Computed values

| formula | symmetry | method | surface formation energy [J/m^2] |
|---|---|---|---|
| (021)-oriented BiPO4 surface | Cmcm, orthorhombic | DFT (r2SCAN) | 0.5 |
| (001)-oriented CrGe2 surface | I4/mcm, tetragonal | DFT (r2SCAN) | 0.9 |